Simulation summary

formula  space group  case  theory  remark  result
Si(111), with one H on each top Si atom  -  reaction Si-H* + AlMe3 → Si-AlMe2* + CH4 (ligand exchange on a hydrogen-ended surface), 1.15 nm² cell  r²SCAN+rVV10  -  transition-state shift in the cell's outward dipole with respect to the surface before the reaction step 0.16 e Å; net charge on the reacting Si atom from Hirshfeld population analysis of the transition state 0.01 e; net charge on the reacting H atom from Hirshfeld population analysis of the transition state -0.01 e; net charge on the reacting Al atom from Hirshfeld population analysis of the transition state 0.41 e; net charge on the reacting C atom from Hirshfeld population analysis of the transition state -0.19 e; Δμ⊥ per cell after the step vs. the surface before it (positive outward, any gas product removed) 0.17 e Å
the gas-phase ion-pair formation e⁻ + NbO(OMe)2 → Nb(OMe)2⁺ + O⁻ + e⁻  -  -  B2GP-PLYP-D3(BJ)//ωB97X-D3(BJ)  not checked against measurements  thermochemical threshold at 0 K 12.64 eV
α-cristobalite SiO2(101) surface with 4.9 single silanol groups per nm²  -  C atom (in a molecule with no bond to the surface; bonded to 3 H and C; one of 6 alike) of intact adsorbed 2,2,6,6-tetramethyl-3,5-heptanedione (enol), surface concentration Γ = 0.61 nm⁻²  PBEsol ΔSCF on r²SCAN+rVV10 geometries  not checked against measurements  core-level C 1s binding-energy shift (relative to C bonded to 3 H and C in gaseous Hthd, 1.54 Å from its heavy neighbour) -0.20 eV
hydrogen interstitial (H_i) in amorphous InGaZnO4  -  N = 168 atoms, sample 7  HSE06 + transition-state theory with r²SCAN prefactors  a learned potential made the glass; the activation energy is too high, to judge by measurements  diffusion activation energy of the defect (charge state +1, 100–400 °C) 1.19 eV; log D0 (base 10, D0 in cm²/s) from the Arrhenius relation D = D0 exp(-Ea/kT), q = +1, 100 to 400 °C -1.6
rutile TiO2 with 1 Al_Ti and 1 H_i per 8-f.u. cell  -  most stable configuration found, (110)-oriented film coherently strained on SnO2, P1 symmetry, axes of the ideal rutile cell with a ≤ b, monodomain, 0 K, fixed strain  GGA-PBEsol  the same calculation in r2SCAN+rVV10 missed its lab check; the cell is polar, so this may be a frozen ferroelectric's response; r2SCAN+rVV10 missed a lab check of how strain shifts anatase's soft mode; undoped rutile TiO2 comes out much too soft  field-induced polarization perpendicular to the film at 1 MV/cm, for the softer field polarity 5.88 μC/cm²; stored energy density U (E = 1 MV/cm, out of plane, softer polarity) 2.93 J/cm³
Heusler Cu2ZrIn  -  -  RPBE + Boltzmann transport with electron-phonon scattering  the same calculation in r2SCAN missed its lab check on Hall coefficients for a constant mean free path  ordinary Hall effect (OHE) coefficient at 295 K (weak field, negative for electrons) -2.71 ×10⁻¹⁰ m³/C; lattice-scattering-limited Hall mobility at 295 K 16 cm²/Vs
Si nitride Si-N bond cleavage by HF2⁻ (Si(OH)3-N(SiH3)2 cluster, aqueous phase)  -  3 extra explicit H2O, [etchant] = 1 M, associative pathway  ωB97M-V/SMD//B3LYP-D4  this method missed its lab check  ΔGPC relative to isolated reactants (T = 25 °C) -29.6 kJ/mol
titanium diarsenide  Pnnm  after r2SCAN structural relaxation, unit cell with c < a < b  HSE  -  a-axis ρ₀λ figure of merit in the constant-mean-free-path approximation 131 ×10⁻¹⁶ Ω m²; ρ₀λ product along b (constant mean free path approximation) 48.7 ×10⁻¹⁶ Ω m²; resistivity–mean free path product for transport along c, constant-λ approximation 69.4 ×10⁻¹⁶ Ω m²; ratio λ/⟨σ⟩ of mean free path to direction-averaged conductivity (constant λ) 70.5 ×10⁻¹⁶ Ω m²